DFT results

interstitial O near the interface of amorphous HfO2 on amorphous SiO2, 5.3 Å into the amorphous HfO2 from interface 1, bonded to 2 O at charge +2, bonded to 3 Hf at charge -2 / HSE (remark: one site in one model; a metastable level; the glass itself may hold the carrier; the defect moves or rebonds away from this site; not converged with the cell's size; this method missed its lab check; includes rebonding) / vertical transition level relative to the a-HfO2 valence band maximum, q = +1 → 0 2.70 eV / E(q = 0, geometry of q = +1) − E(q = 0, relaxed geometry) 1.76 eV / vertical transition level relative to the a-HfO2 valence band maximum, q = 0 → +1 -0.12 eV / E(q = +1, geometry of q = 0) − E(q = +1, relaxed geometry) 1.06 eV / mass-weighted atomic displacement on charge capture or emission, ΔQ (+1/0) 19.8 amu^½ Å